- Gd-doped monoclinic Hf$_{0.5}$Zr$_{0.5}$O$_2$ (P21/c) with Gd on 18.8% of cation sites and charge-compensating vacancies on 4.69% of O sites, fully relaxed, single Hf$_{13}$Zr$_{13}$Gd$_6$O$_{61}$ SQS: DFT-PBEsol (remark: not checked against measurements; the polar phase is strongly distorted; a more distorted form of the stress-free polar phase is lower) relative energy with respect to the ferroelectric Pca2_1 phase -20.9 meV per formula unit
- tetragonal (P42/nmc) ZrO2 with Gd on 12.5% of the cation sites and compensating vacancies on 3.12% of the O sites, stress-free, one quasi-random Zr28Gd4O62 cell: DFT-r2SCAN (remark: the same calculation in r2SCAN+rVV10 missed its lab check; a more distorted form of the stress-free polar phase is lower) relative energy with respect to the ferroelectric Pca2_1 phase -45.1 meV per formula unit
- antipolar Pbca-ZrO$_2$ with 18.8% of the host cations replaced by lutetium and 4.69% of the oxygen sites left vacant to compensate, fully relaxed, single Zr$_{26}$Lu$_6$O$_{61}$ SQS: r²SCAN+rVV10 (remark: not checked against measurements; the polar phase is strongly distorted; a more distorted form of the stress-free antipolar phase is lower) relative energy with respect to the ferroelectric Pca2_1 phase -3.2 meV per formula unit
- antipolar Pbca-ZrO$_2$ with 12.5% of the host cations replaced by yttrium and 3.12% of the oxygen sites left vacant to compensate, fully relaxed, single Zr$_{28}$Y$_4$O$_{62}$ SQS: DFT-PBEsol (remark: not checked against measurements; a more distorted form of the stress-free polar phase is lower) relative energy with respect to the ferroelectric Pca2_1 phase -15.0 meV per formula unit
- Ce:Hf$_{0.5}$Zr$_{0.5}$O$_2$ in the antipolar Pbca phase, 12.5 cation% Ce, fully relaxed, single Hf$_{14}$Zr$_{14}$Ce$_4$O$_{64}$ SQS: DFT-PBEsol (remark: not checked against measurements) relative energy with respect to the ferroelectric Pca2_1 phase -4.2 meV per formula unit
- antipolar orthorhombic (Pbca) Hf0.5Zr0.5O2 with S on 3.12% of the anion sites, fully relaxed, single Hf$_{16}$Zr$_{16}$O$_{62}$S$_2$ SQS: r²SCAN+rVV10 (remark: not checked against measurements) relative energy with respect to the ferroelectric Pca2_1 phase -21.9 meV per formula unit
- monoclinic Hf$_{0.5}$Zr$_{0.5}$O$_2$ (P21/c) alloyed with Al and Ta at 3.12% and 3.12% of the metal sites, respectively, fully relaxed, single Hf$_{15}$Zr$_{15}$AlTaO$_{64}$ SQS: r²SCAN+rVV10 (remark: not checked against measurements) relative energy with respect to the ferroelectric Pca2_1 phase -40.8 meV per formula unit
- antipolar orthorhombic (Pbca) HfO2 with Er on 18.8% of the cation sites and compensating vacancies on 4.69% of the O sites, stress-free, one quasi-random Hf26Er6O61 cell: r²SCAN+rVV10 (remark: not checked against measurements; the polar phase is strongly distorted; a more distorted form of the stress-free antipolar phase is lower) relative energy with respect to the ferroelectric Pca2_1 phase -0.3 meV per formula unit
- antipolar orthorhombic (Pbca) ZrO2 with Mn on 9.38% of the cation sites and compensating vacancies on 4.69% of the O sites, stress-free, one quasi-random Zr29Mn3O61 cell: DFT-r2SCAN (remark: not checked against measurements; a more distorted form of the stress-free polar phase is lower) relative energy with respect to the ferroelectric Pca2_1 phase -11.5 meV per formula unit
- P21/c monoclinic Hf$_{0.5}$Zr$_{0.5}$O$_2$ with 6.25% La and 6.25% Y cation-site substitution and 3.12% compensating O-site vacancies, fully relaxed, single Hf$_{14}$Zr$_{14}$La$_2$Y$_2$O$_{62}$ SQS: r²SCAN+rVV10 (remark: not checked against measurements) relative energy with respect to the ferroelectric Pca2_1 phase -7.8 meV per formula unit
- antipolar orthorhombic (Pbca) HfO2 with Sr on 6.25% of the cation sites and compensating vacancies on 3.12% of the O sites, stress-free, one quasi-random Hf30Sr2O62 cell: HSE06 on r²SCAN+rVV10 geometries (remark: not checked against measurements) relative energy with respect to the ferroelectric Pca2_1 phase -23.4 meV per formula unit
- AFE Pbca Hf$_{0.5}$Zr$_{0.5}$O$_2$ containing substitutional N (9.38% of anion sites) and compensating O vacancies (4.69% of O sites), fully relaxed, single Hf$_{16}$Zr$_{16}$O$_{55}$N$_6$ SQS: DFT-r2SCAN (remark: not checked against measurements; a more distorted form of the stress-free polar phase is lower) relative energy with respect to the ferroelectric Pca2_1 phase -19.9 meV per formula unit